Calculated properties

Crystal; Symmetry; Functional; Elastic shear modulus [GPa]; Elastic modulus (E) [GPa]
TaMo2; I4/mmm; DFT (r2SCAN); 116; 301
hexagonal MoP; -; DFT (r2SCAN); 146; 363